Computed values

A tantalum interstitial defect in anatase TiO2 in I41/amd (chemical potentials referenced to the elemental phases) was studied in HSE06 (remark: a lower state may be missing; a hybrid suits this metal reservoir poorly; not checked against measurements), where its formation energy E_f of the defect with charge +4 for a Fermi level at the top of the valence band equals -13.44 eV and its formation energy E_f of the defect with charge +3 for a Fermi level at the top of the valence band equals -9.80 eV.
W on Ge's site in GeSi3 in P-4m2 (an ordered alloy, in the growth that favours it most, with chemical potentials relative to the elements of -0.93 eV for W and 0 eV for Ge) was studied in r²SCAN with HSE06 band edges (remark: not checked against measurements), where its formation energy E_f of the defect with charge 0 for a Fermi level at the top of the valence band equals 4.43 eV, its formation energy E_f of the defect with charge -1 for a Fermi level at the top of the valence band equals 5.31 eV and its defect formation energy E^f for a mid-gap Fermi level equals 4.43 eV.
An arsenic atom occupying a nitrogen lattice site in beta-Si3N4 in P63/m (at the 6h position surrounded by 3 Si atoms at 1.74 Å on average, optimal growth conditions for incorporation there, with As and N chemical potentials of -0.09 and -2.11 eV referenced to the pure elements) was studied in r²SCAN with HSE06 band edges (remark: not converged with the cell's size; an unsure finite-size correction; not checked against measurements), where its formation energy E_f of the defect with charge +4 for a Fermi level at the top of the valence band equals 2.51 eV and its formation energy E_f of the defect with charge +3 for a Fermi level at the top of the valence band equals 2.14 eV.
Within r²SCAN with HSE06 band edges + a hydrogenic model with r²SCAN's band mass, a gold interstitial defect in 3C-SiC (at the chemical-potential limit giving the lowest formation energy, Δμ(Au) = 0 eV (elemental reference)) (remark: a lower state may be missing; not checked against measurements) is found to have a formation energy E_f of the defect with charge 0 for a Fermi level at the top of the valence band of 10.43 eV.
Within HSE06, an erbium atom occupying a germanium lattice site in zinc-blende Ge0.5Si0.5 in F-43m (chemical potentials referenced to the elemental phases) (remark: not converged with the cell's size; the guest's 4f shell is frozen; not checked against measurements) is found to have a formation energy E_f of the defect with charge +1 for a Fermi level at the top of the valence band of 2.36 eV and a formation energy E_f of the defect with charge 0 for a Fermi level at the top of the valence band of 2.52 eV.
A tantalum atom occupying a hafnium lattice site in o-HfO2 in Pca21 (dopant-favourable growth limit, (Δμ_Ta, Δμ_Hf) = (-0.09, -2.76) eV with respect to the elements) was studied in r²SCAN with HSE06 band edges (remark: an unsure finite-size correction; not checked against measurements), where its formation energy E_f of the defect with charge -5 for a Fermi level at the top of the valence band equals 27.20 eV.
Within HSE06, a tungsten atom occupying a lead lattice site in Pb2ZrTiO6 in R3m (Wyckoff 3a site with 9 O neighbours, mean distance 2.77 Å, chemical potentials set to the elemental phases) (remark: a hybrid suits this metal reservoir poorly; not checked against measurements) is found to have a formation energy E_f of the defect with charge -3 for a Fermi level at the top of the valence band of 12.40 eV and a formation energy E_f of the defect with charge -4 for a Fermi level at the top of the valence band of 16.02 eV.
Within r²SCAN with HSE06 band edges, a ruthenium atom occupying a germanium lattice site in alpha-quartz GeO2 (dopant-favourable growth limit, (Δμ_Ru, Δμ_Ge) = (0, -1.69) eV with respect to the elements) (remark: an unsure finite-size correction; not checked against measurements) is found to have a formation energy E_f of the defect with charge -3 for a Fermi level at the top of the valence band of 18.61 eV.
Within r²SCAN with HSE06 band edges, P on Al's site in InAl7N8 in Cm (an ordered alloy, on the 2a site with 4 N neighbours at a mean 1.91 Å, with chemical potentials relative to the elements of -1.29 eV for P and -3.06 eV for Al) (remark: not checked against measurements) is found to have a formation energy E_f of the defect with charge +2 for a Fermi level at the top of the valence band of -3.34 eV, a formation energy E_f of the defect with charge 0 for a Fermi level at the top of the valence band of 3.82 eV and a defect formation energy E^f for a mid-gap Fermi level of 1.19 eV.
Within HSE06, a chlorine interstitial defect in alpha-Ga2O3 in R-3c (chemical potentials referenced to the elemental phases) (remark: a lower state may be missing; the guest may have taken a host atom's site; not checked against measurements) is found to have a formation energy E_f of the defect with charge -1 for a Fermi level at the top of the valence band of 10.24 eV.
W on Zr's site in ZrO2 in Pca21 (with the pure elements as reservoirs) was studied in HSE06 (remark: a hybrid suits this metal reservoir poorly; not checked against measurements), where its formation energy E_f of the defect with charge -3 for a Fermi level at the top of the valence band equals 20.71 eV and its formation energy E_f of the defect with charge -4 for a Fermi level at the top of the valence band equals 26.08 eV.
A titanium interstitial defect in trigonal YOF (at the chemical-potential limit giving the lowest formation energy, Δμ(Ti) = 0 eV (elemental reference)) was studied in r²SCAN with HSE06 band edges (remark: a lower state may be missing; not checked against measurements), where its formation energy E_f of the defect with charge +2 for a Fermi level at the top of the valence band equals -5.60 eV, its formation energy E_f of the defect with charge +1 for a Fermi level at the top of the valence band equals -0.70 eV, its formation energy E_f of the defect with charge 0 for a Fermi level at the top of the valence band equals 4.47 eV and its defect formation energy E^f for a mid-gap Fermi level equals 1.04 eV.
A lithium atom occupying a molybdenum lattice site in 2H-MoS2 (chemical potentials referenced to the elemental phases) was studied in HSE06 (remark: a lower state may be missing; a hybrid suits this metal reservoir poorly; not checked against measurements), where its formation energy E_f of the defect with charge -2 for a Fermi level at the top of the valence band equals 6.11 eV.
Interstitial Cr in zinc-blende InP in F-43m (in the growth that favours it most, with chemical potentials relative to the elements of -0.4 eV for Cr) was studied in r²SCAN+rVV10 with HSE06 band edges (remark: a lower state may be missing; not checked against measurements), where its formation energy E_f of the defect with charge +2 for a Fermi level at the top of the valence band equals 0.64 eV, its formation energy E_f of the defect with charge +1 for a Fermi level at the top of the valence band equals 0.81 eV and its defect formation energy E^f for a mid-gap Fermi level equals 1.52 eV.
A silicon interstitial defect in c-BN (at the chemical-potential limit giving the lowest formation energy, Δμ(Si) = 0 eV (elemental reference)) was studied in r²SCAN with HSE06 band edges (remark: a lower state may be missing; the guest may have taken a host atom's site; not checked against measurements), where its formation energy E_f of the defect with charge 0 for a Fermi level at the top of the valence band equals 13.50 eV.
Within r²SCAN with HSE06 band edges, a ruthenium interstitial defect in zinc-blende GaAs in F-43m (at the chemical-potential limit giving the lowest formation energy, Δμ(Ru) = -0.43 eV (elemental reference)) (remark: a lower state may be missing; not checked against measurements) is found to have a formation energy E_f of the defect with charge +2 for a Fermi level at the top of the valence band of 2.53 eV, a formation energy E_f of the defect with charge +1 for a Fermi level at the top of the valence band of 2.77 eV, a formation energy E_f of the defect with charge 0 for a Fermi level at the top of the valence band of 3.34 eV, a formation energy E_f of the defect with charge -1 for a Fermi level at the top of the valence band of 5.12 eV, a formation energy E_f of the defect with charge -2 for a Fermi level at the top of the valence band of 6.64 eV and a defect formation energy E^f for a mid-gap Fermi level of 3.34 eV.
Within r²SCAN+rVV10 with HSE06 band edges, a chlorine atom occupying a selenium lattice site in As2Se3 in C2/m (at the 4i position with 3 As nearest neighbours, average bond length 2.62 Å, under the growth conditions giving the lowest formation energy, Δμ(Cl) = -1.2 eV, Δμ(Se) = -0.2 eV vs. the elemental references) (remark: not checked against measurements) is found to have a formation energy E_f of the defect with charge +1 for a Fermi level at the top of the valence band of -0.15 eV, a formation energy E_f of the defect with charge 0 for a Fermi level at the top of the valence band of 0.85 eV, a formation energy E_f of the defect with charge -1 for a Fermi level at the top of the valence band of 1.35 eV and a defect formation energy E^f for a mid-gap Fermi level of 0.38 eV.
A zinc interstitial defect in InSb-I (at the chemical-potential limit giving the lowest formation energy, Δμ(Zn) = 0 eV (elemental reference)) was studied in r²SCAN+rVV10 with HSE06 band edges (remark: an unsure finite-size correction; a lower state may be missing; not checked against measurements), where its formation energy E_f of the defect with charge +2 for a Fermi level at the top of the valence band equals 0.87 eV and its defect formation energy E^f for a mid-gap Fermi level equals 1.23 eV.
Within r²SCAN with HSE06 band edges, a molybdenum interstitial defect in B-Ta2O5 (at the chemical-potential limit giving the lowest formation energy, Δμ(Mo) = 0 eV (elemental reference)) (remark: a lower state may be missing; not checked against measurements) is found to have a formation energy E_f of the defect with charge +3 for a Fermi level at the top of the valence band of -8.24 eV, a formation energy E_f of the defect with charge +2 for a Fermi level at the top of the valence band of -4.95 eV, a formation energy E_f of the defect with charge +1 for a Fermi level at the top of the valence band of -1.59 eV and a formation energy E_f of the defect with charge 0 for a Fermi level at the top of the valence band of 2.03 eV.
Within HSE06, As on O's site in HfZrO4 in P21 (an ordered alloy, on the 2a site with 2 Zr + 1 Hf + 1 O neighbours at a mean 2.21 Å, with the pure elements as reservoirs) (remark: an unsure finite-size correction; not checked against measurements) is found to have a formation energy E_f of the defect with charge +7 for a Fermi level at the top of the valence band of -7.94 eV.
A nickel interstitial defect in wurtzite BeO in P63mc (chemical potentials referenced to the elemental phases) was studied in HSE06 (remark: a lower state may be missing; a hybrid suits this metal reservoir poorly; not checked against measurements), where its formation energy E_f of the defect with charge -2 for a Fermi level at the top of the valence band equals 24.50 eV.